{"compound": "GeSSe", "space_group": "P21/m", "method": "LDA", "volume [Å³/atom]": 20.1}
{"compound": "Au1 In2 Sb3", "space_group": "No. 9", "method": "RPBE", "remark": "doubtful: it includes the strain energy of another functional's geometry", "energy relative to the Imm2 order [meV/atom]": 0.662}